Calculated properties

According to GFN1-xTB (tight binding), Si2CGe (space group No. 160) has a density of states within about 0.4 eV of the Fermi level of 0.102 states/eV per atom.
According to WC, neutral O_{i} in silver (Ag) (supercell size: 27 atoms) (remark: doubtful) has a density of states within about 0.4 eV of the Fermi level of 0.304 states/eV per atom.